DFT results

4H-carborundum, Mo_Si, 4H, q = +2, Si site (4 × C at 1.89–1.90 Å) by DFT (r2SCAN) (remark: such values missed their lab check) => initial-state C 1s core-level shift ΔEB with respect to the perfect crystal for the atom at 1.9 Å from the defect centre 1.68 eV, average change in carbon 1s binding energy from its perfect-crystal value for 3 atoms 2.0 Å from the defect center (initial-state approximation) 1.52 eV